| compound | space group | theory | remark | highest zone-center phonon [cm⁻¹] |
|---|---|---|---|---|
| HgPb₂S₂Te | Cm | PET-MAD-S 1.6 (machine-learned potential) | without LO-TO splitting | 268 |